Zr$_{10}$Al$_3$Sb$_3$ (#189), substitutional Ge on the Al site, 1 out of 6; PBE; ΔE$_{sub}$: -0.90 eV
CuIrAl (#47), substitutional Ag on the Cu site, 1 out of 8; PBEsol; ΔE$_{sub}$: 0.32 eV
In$_3$ScAl$_2$N$_6$ (#157), substitutional Mg on the In site, 1 out of 9; r2SCAN; ΔE$_{sub}$: -0.07 eV
LiFeP (P4/nmm), Mo substituting for Fe, 1 in 8; PET-OMat-S (machine-learned potential); ΔE$_{sub}$: 1.38 eV
Si$_6$Ge$_5$Sn (#156), substitutional Mn on the Si site (site 4 of 6), 1 out of 18; PET-OMat-S (machine-learned potential); ΔE$_{sub}$: 1.47 eV
MgSc$_2$Ga$_2$ (#127), substitutional Pb on the Mg site, 1 out of 6; PET-MAD-S 1.6 (machine-learned potential); ΔE$_{sub}$: -0.04 eV
Pt$_2$PbO$_4$ (#2), substitutional Cu on the Pt site (site 3 of 4), 1 out of 8; PBEsol; ΔE$_{sub}$: 0.17 eV
TaRuSb (F-43m), V substituting for Ta, 1 in 8; SevenNet-l3i5 (machine-learned potential); ΔE$_{sub}$: 0.25 eV
ScVSi2S2 (P4mm), Cr substituting for V, 1 in 4; PBEsol (remark: doubtful: it includes the strain energy of another functional's geometry); ΔE$_{sub}$: 1.21 eV
Ga2Al2P3Sb (R3m), As substituting for Sb, 1 in 4; PET-MAD-S 1.6 (machine-learned potential); ΔE$_{sub}$: -1.05 eV
orthorhombic SiS$_2$, substitutional Sn on the Si site, 1 out of 16; LDA (remark: doubtful: it includes the strain energy of another functional's geometry); ΔE$_{sub}$: 1.56 eV
GeSi$_3$C$_3$Sn (#156), substitutional Sb on the Ge site, 1 out of 4; r2SCAN (remark: doubtful: it includes the strain energy of another functional's geometry); ΔE$_{sub}$: 1.89 eV
Ge$_2$Si$_7$C$_3$ (#8), substitutional As on the Ge site (4-fold site), 1 out of 6; PBE; ΔE$_{sub}$: 0.04 eV
CdZn7S8 (P3m1), Li substituting for Cd, 1 in 4; MACE-MPA-0 (machine-learned potential); ΔE$_{sub}$: -0.79 eV
1T-TiSe$_2$, substitutional As on the Se site, 1 out of 18; PET-OMat-S (machine-learned potential) (remark: doubtful: it includes the strain energy of another functional's geometry); ΔE$_{sub}$: 1.55 eV
GeSe, Al substituting for Ge in a sheet, under +0.75% of biaxial strain in its plane, 1 in 16; PBE (remark: doubtful: it includes the strain energy of another functional's geometry); ΔE$_{sub}$: -0.69 eV